MoAg (Cmmm) by GGA-PBEsol -> near-Fermi-level density of states (DOS, window half-width ≈ 0.2 eV) 0.653 states/eV per atom, mean Fermi velocity ⟨vF⟩ 5.914 10⁵ m/s
NaLiTi2O4 (C2/m), +2% biaxial strain in the (001) plane by LDA -> near-Fermi-level density of states (DOS, window half-width ≈ 0.2 eV) 0.459 states/eV per atom
ordered GaSb0.75As0.25 (P-43m), +1% uniaxial strain along [001] by PBE+D3(BJ) -> near-Fermi-level density of states (DOS, window half-width ≈ 0.2 eV) 0.021 states/eV per atom
tetragonal molybdenum(IV) oxide by LDA -> near-Fermi-level density of states (DOS, window half-width ≈ 0.2 eV) 0.953 states/eV per atom, spin polarization near the Fermi level 30.96 %, largest local spin magnetic moment μ_spin 0.753 μB